compound & system & functional & remark & log10 of the forward rate coefficient in s⁻¹ per surface site at 200 °C, for unit coverages of the reactants & log10 of the forward rate coefficient in s⁻¹ per surface site at 300 °C, for unit coverages of the reactants & log10 of the forward rate coefficient in s⁻¹ per surface site at 400 °C, for unit coverages of the reactants \\
\hline
reaction MoH2(EtCp)2* + O* → MoH2(cyclo[C(CH2CH2)CHCHCHCH])(EtCp)* + OH* on Mo(110) precovered with 9.1 O per nm² & 1.75 nm² of surface per periodic cell & harmonic transition-state theory on RPBE//rev-vdW-DF2 & an adsorbate's ring lies on the surface, and has nearly left its metal; may be too fast, as any rise to the separated fragments isn't counted & -19.6 & -14.3 & -10.5 \\
reaction Ir(MeCp)(chd)* + O* → Ir(MeCp)* + cyclo[CH(O)CHCH2CH2CHCH]* on Ir(211) & chd: 1,3-cyclohexadiene & harmonic transition-state theory on rev-vdW-DF2 & this method missed its lab check on barriers; an adsorbate's ring lies on the surface, and has nearly left its metal; a much lower path may exist; only an estimate, as no saddle converged & -17.5 & -12.1 & -8.3 \\